Computed values

According to DFT (r2SCAN), MnBaO$_{2}$ (space group Imma, orthorhombic) (remark: not an altermagnet) has a spin polarisation of a current along its best direction of 0.00 %, a largest altermagnetic splitting of 0.00 eV and a mean altermagnetic splitting of 0.000 eV.
At the DFT (r2SCAN) level, Fe$_{3}$Th$_{2}$Si$_{4}$ (space group Cmcm, orthorhombic) shows a shear modulus of 87 GPa and a Young's modulus of 208 GPa.
At the DFT (r2SCAN) level, Cu2PtRuO5 (space group P2/m) shows a largest atomic moment of 0.86 μB, a magnetisation of 0.06 T and a size of the spin polarisation at Fermi level of 29 %.
At the DFT (r2SCAN) level, GeRuSiO$_{6}$ (space group P2$_{1}$/c, monoclinic) shows a volume of 12.1 Å³ per atom.
At the DFT (r2SCAN) level, Sn$_{4}$CaSr (space group P$\bar{3}$m1, trigonal) shows a bulk modulus of 40 GPa.
At the DFT (r2SCAN) level, SnHgCs$_{2}$ (space group I$\bar{4}$c2, tetragonal) shows a density of 5.17 g/cm³, an energy above competing phases of 75 meV/atom, a cohesive energy of 1.54 eV/atom and a states at Fermi level of 0.88 per eV per atom.
At the r2SCAN+rVV10 level, VTeF (space group Cmc2$_{1}$, orthorhombic) shows a density of 5.87 g/cm³, an energy above competing phases of 153 meV/atom and a cohesive energy of 4.42 eV/atom.
According to r2SCAN+rVV10, Ni$_{4}$HfAs$_{4}$ (space group Pm, monoclinic) has a density of 8.99 g/cm³, a cohesive energy of 4.75 eV/atom and a states at Fermi level of 0.471 per eV per atom.